Compound & Space group & Theory & Result \\
\hline
C₁₄H₁₀Br₃N₅O₄ & P1̄ & r2SCAN+rVV10 & hull distance 245 meV atom⁻¹; cohesive energy Ec 4.99 eV atom⁻¹; mass per unit volume 2.12 g/cm^3 \\
K₂PaTeO₆ & P4mm & DFT (r2SCAN) & interband contribution to ε2 at 0.5 eV 0.00; interband contribution to ε2 at 0.75 eV 0.00; interband contribution to ε2 at 1 eV 0.00; interband contribution to ε2 at 1.25 eV 0.00; interband contribution to ε2 at 1.5 eV 0.00; interband contribution to ε2 at 2 eV 0.00 \\